Computed values

Q: What does PBE give for TiCo3B2 (space group R-3m)?
A: The volume per atom is 9.6 Å³/atom.

Q: What does PBE give for Ni9As (space group P4/m)?
A: The G is 66 GPa and the Young's modulus of elasticity is 178 GPa.

Task: estimate the PBE result for monoclinic MoP2 (space group C2/m).
Answer: net magnetic moment μ 0.00 μB per atom

Q: What does HSE06 give for orthorhombic Cs2Pt (space group Pnma)?
A: The computed minimum direct band gap is 2.49 eV.